Calculated properties

aqueous-phase scission of the cadmium–tellurium bond in Cd(OH)(H2O)2-TeH (a molecular model for CdTe) by HF, pathway with the entering group first bound to the metal, at 1 M etchant with 3 more explicit waters
functional: LC-ωPBE-D3(BJ)/SMD//B3LYP-D4
remark: this method missed its lab check; the metal has fewer neighbors than in many solids, so may react far more easily than its film; the metal may hold too few waters; ωB97M-V's barriers on metals are below measured ones
ΔG‡ at 25 °C (maximum rise in G from the reactants or any prior minimum): 67.5 kJ mol⁻¹
per-bond log10 TST rate (rate in s⁻¹) for 1 M etchant at T = 25 °C: 1.0

Ga2O3 in the amorphous phase, Ga atom (bonded to 5 O; to 4 O without the defect; 2.84 Å from the defect) at an O vacancy (charge 0; the missing O was bonded to 3 Ga; nearest metals Ga at 1.4 Å, Ga at 1.5 Å, Ga at 2.8 Å, Ga at 3.2 Å and Ga at 3.3 Å)
functional: LAK on r2SCAN geometries
remark: such values missed their lab check; a learned potential made the glass
⁷¹Ga quadrupolar coupling constant C_Q: 19.3 MHz

Zr monomer on Cu(100)
functional: transition-state theory on RPBE with r2SCAN+rVV10's prefactor
remark: the same calculation in r2SCAN+rVV10 missed its lab check on barriers; the prefactor is assumed, and may be tenfold off
atomic exchange rate per path, adatom with surface atom, at 25 °C: 13000 s⁻¹
atomic exchange rate per path, adatom with surface atom, at 100 °C: 620000 s⁻¹
atomic exchange rate per path, adatom with surface atom, at 250 °C: 5.1e+07 s⁻¹
atomic exchange rate per path, adatom with surface atom, at 400 °C: 5.9e+08 s⁻¹

gas-phase abstraction MoH2(EtCp)2 + H → MoH2(cyclo[C(CHCH3)CHCHCHCH])(EtCp) + H2
functional: ωB97M-V//ωB97X-D3(BJ)
remark: this method missed its lab check on activation energies
activation enthalpy at 298 K relative to the separated reactants on the doublet surface: 24.8 kJ mol⁻¹